IrRh₃ (Pm3̄m), uniaxially strained by +1.5% along [001]
functional: r2SCAN
computed bandgap: 0.00 eV

CaSnS2 (P4/mmm), on the lattice of CaSnSe2
functional: LDA
lowest ω_opt(Γ) (< 0 if imaginary): -89.62 1/cm

Ag₃Pt (Pm3̄m)
functional: WC
remark: doubtful
D(E) averaged from about 0.2 eV below to about 0.2 eV above EF: 0.286 states/eV per atom

Al₂I₆Sn (R3)
functional: HSE06+D3
volume per atom: 43.3 Å^3/atom

AgCdCu (I4mm)
functional: HSE06
D(E) averaged from about 0.2 eV below to about 0.2 eV above EF: 0.240 states/eV per atom
mean Fermi velocity ⟨vF⟩: 13.64 10⁵ m/s

GePTe3 (R-3), -3% biaxial strain in the (0001) plane
functional: rVV10
lowest ω_opt(Γ) (< 0 if imaginary): 25.44 1/cm

Ge₂S₃Sr (P3̄m1)
functional: SCAN
directionally averaged hole effective mass (harmonic mean): 0.260 m_0

orthorhombic PtSi, applied [010]–[100] shear of +2.25%
functional: PET-MAD-S 1.6 (machine-learned potential)
remark: without LO-TO splitting
highest phonon wavenumber at q = 0 (without LO–TO splitting): 382 1/cm